r2SCAN meta-GGA run on Li₁₂Mn₄O₁₁S [Amm2] (remark: not the ground state; doubtful) finished: electron effective mass = 1.32 electron masses
revPBE+D3(BJ) run on AsGaIn₃N₃ [Amm2], +4.5% shear strain between [001] and [100] finished: energy relative to the unstrained cell = 5.544 meV/atom, shear stress = 2.298 GPa
GGA-PBE run on open-framework silicon (Si24), at 8 GPa finished: electron effective mass = 0.29 electron masses; vs experiment: Si (phase not stated) at ambient pressure: electron mass 0.19 m_e (lowest value of the anisotropic mass)
GGA-PBE run on L21 CuRh₂Sn, +2.4% biaxial strain in the (001) plane finished: calculated band gap = 0.00 eV
GGA-PBEsol run on Ag2NiGeO4 [Pmm2] finished: magnetic moment = 0.08 μB per atom
GFN1-xTB (tight binding) run on MoNb₂S₈W [Pmm2], +1% uniaxial strain along [100] (remark: doubtful: this method may have relaxed the cell to another structure than the given one) finished: volume = 16.9 Å³ per atom
GGA-PBEsol run on Au2AlSn [P-6m2], -2.25% uniaxial strain along [0001], other dimensions held finished: density of states within about 0.2 eV of the Fermi level = 0.283 states/eV per atom, mean Fermi velocity = 10.87 10⁵ m/s
r2SCAN meta-GGA run on Ge₂Si₃ [C2/m] finished: formation energy = 0.01 eV per atom
rigid-ion Morse (force field) run on Ba₂O₆TiZr [P4/mmm], +2.4% uniaxial strain along [110] finished: volume = 14.0 Å³ per atom
EAM (force field) run on Al₅CuMoW [P4/mmm] (remark: without LO-TO splitting) finished: highest zone-center phonon = 289 cm⁻¹
GGA-PBE run on P, sheet, -1.6% biaxial strain in its plane finished: lowest optical phonon at the zone centre (negative if imaginary) = 128.2 cm⁻¹
GGA-PBEsol run on Nb3CN [R3m], on the lattice of Zr3CN finished: resistivity times mean free path, ρλ (along c) = 8.339 10⁻¹⁶ Ω m²